First-principles data

[SevenNet-0 (machine-learned potential)] Au3CuSn4 (space group C2/m): bulk modulus = 70 GPa